Computed values

When Mo(N(CH3)2)3 adsorbed on Mo/Si-terminated tetragonal MoSi2(110) is calculated with rev-vdW-DF2, the shortest bond from adsorbate Mo to surface Si is 2.29 Å, the shortest bond from adsorbate Mo to surface Mo is 2.97 Å, the shortest bond from adsorbate N to surface Mo is 2.24 Å, the longest Mo-N bond length within the adsorbate is 2.16 Å and the longest C-N bond length within the adsorbate is 1.48 Å.

We ran rev-vdW-DF2 on adsorbed MoBr3 on Si-terminated Mo5Si3(110) and found that its shortest bond from adsorbate Mo to surface Si is 2.44 Å, its shortest bond from adsorbate Mo to surface Mo is 2.95 Å, its shortest bond from adsorbate Br to surface Mo is 2.61 Å and its longest Mo-Br bond length within the adsorbate is 2.86 Å.